Calculated properties

| Crystal | Case | Method | Remark | Common logarithm of the first-order rate constant (s⁻¹) at 200 °C | Common logarithm of the first-order rate constant (s⁻¹) at 300 °C | Common logarithm of the first-order rate constant (s⁻¹) at 400 °C |
|---|---|---|---|---|---|---|
| N diffusion in θ-CuAl2 toward the Al-terminated (001) surface | 1.4 N atoms/nm², from its most stable site up to 2.15 Å deep to that on the surface | RPBE + harmonic transition-state theory on rescaled rev-vdW-DF2 geometries and vibrations | not checked against measurements | 5.6 | 6.9 | 7.8 |